Computed values

anatase TiO2 (I41/amd), F on O's site next to interstitial H, charge +2, C1 but nearly Cs symmetry
functional: HSE06 at r2SCAN's lattice
remark: the defect's name may not fit its relaxed structure
length of the defect's H-O bond: 0.973 Å
H...O separation between the hydrogen of the defect and the closest acceptor it points towards: 2.127 Å
average F–Ti bond length over 2 bonds to the defect F: 2.079 Å

ordered Hf0.5Zr0.5O2 (#7), hydrogen interstitial, orthorhombic (polar), alternately stacked (001) planes of Hf and Zr, defect charge +1, C1 point symmetry
functional: HSE06 at r2SCAN's lattice
length of the defect's H-O bond: 0.970 Å
H...O separation between the hydrogen of the defect and the closest acceptor it points towards: 1.992 Å

hafnon (hafnium silicate), complex of a hydrogen interstitial and a hafnium vacancy, charge state -3, C1 symmetry
functional: PBEsol at r2SCAN's lattice
length of the defect's H-O bond: 0.994 Å
H...O separation between the hydrogen of the defect and the closest acceptor it points towards: 2.1 Å

wurtzite zinc oxide, complex of a hydrogen interstitial and a sulfur substitutional on oxygen, q = +1, point group Cs
functional: r2SCAN
remark: further local modes may be missing
length of the defect's H-O bond: 0.976 Å
total spin magnetic moment: 0 Bohr magnetons